Simulation summary

| Compound | Case | Functional | Remark | Solution energy (against a free Sc atom) [eV] |
|---|---|---|---|---|
| interstitial Sc impurity in hydrogenated silicon carbonitride dielectric (amorphous SiCN:H, [H] = 39 at.%) | charge +3, Fermi level at mid-gap, mean over cells' lowest sites | HSE06 on r²SCAN geometries | not checked against measurements; the glass is a bond-switching model; the glass settled further in some cells | -0.99 |